Crystal, Space group, Case, Method, Isotropic ¹³C hyperfine coupling constant [MHz], "Dipolar part of the ¹³C hyperfine interaction, (A∥ − A_iso)/2 [MHz]", net unpaired spin inside the atomic Voronoi polyhedron [electrons]
4H-SiC, P6_3mc, "Tc substituting for Si, 4H polytype, charge 0, spin 1/2, on the quasi-cubic site of Si, about C1 symmetry, nucleus: C with 3 Si at 1.87 to 1.89 Å and 1 Tc at 1.97 Å, 1.97 Å from the atom with the most spin, mean of 2 alike", PBEsol on HSE06 geometries, -9.79, 2.27, 0.025